First-principles data

* WSMoO9 (No. 10): revTPSS (remark: doubtful: it includes the strain energy of another functional's geometry) formation enthalpy -1.2 eV per atom
* NaCl-type SnAs: DFT (PBEsol) formation enthalpy -0.1 eV per atom
* AgLi4F5 (No. 166): PET-MAD-S 1.6 (machine-learned potential) formation enthalpy -2.8 eV per atom
* Mg4CGe (P4/mmm): DFT (PBEsol) formation enthalpy 0.1 eV per atom